Calculated properties

- Mg10Ni3Pt27 (I4/m): r2SCAN meta-GGA (remark: the magnetic order is undecided) largest atomic moment 0.88 μB, magnetisation 0.07 T, size of the spin polarisation at Fermi level 9 %, lead of parallel spins over the best other order 1 meV per magnetic atom
- CsTa(PO4)2(0001) surface (P-3), atoms: as cut: r2SCAN+rVV10 semilocal ionisation energy 5.01 eV, semilocal electron affinity 0.78 eV
- SrScGe (I4/mmm): r2SCAN meta-GGA bulk modulus 45 GPa
- Ba2Nb7O8Cl2 (I4/mmm): r2SCAN meta-GGA net moment 0.00 μB/atom
- Sr5Nb2O10 (P1), O_i defect: r2SCAN+rVV10 binding energy of one added O atom -0.09 eV, volume that one added O atom takes up 14.9 Å³, change of the cell's net moment with one O atom added 0.00 μB
- Ac2SiO5 (P21/c): PBE0 energy of formation -3.46 eV/atom
- YPdCu4 (F-43m), interstitial He: r2SCAN meta-GGA change of the cell's net moment with one He atom added 0.00 μB
- LiAlSi2As4 (Pc): r2SCAN meta-GGA density 3.72 g/cm³, cohesive energy 3.61 eV/atom
- AlZrTe3Cl (P-3m1): r2SCAN+D4 net moment 0.00 μB/atom
- Cu6ZnO8 (Fm-3m), V_O (q = 0) defect: r2SCAN with the RPA's correction energy of a vacancy of O with the RPA's correction 1.37 eV
- 2H-vanadium disulfide (P63/mmc): r2SCAN+rVV10 volume 17.7 Å³/atom
- Ba3SrZr4O11Te (P4/nmm): r2SCAN meta-GGA energy of formation -3.40 eV/atom